DFT results

At the PBE+D3(BJ) level, Pb substituting for Sb (site 3 of 3) in BiSbTe2 in P3m1 (1 in 9) (remark: doubtful: the moment doesn't fit the electron count, so bands are partly filled on this k-mesh) shows a net spin moment of the cell of 0.506 μB and a largest spin moment on one atom of 0.028 μB.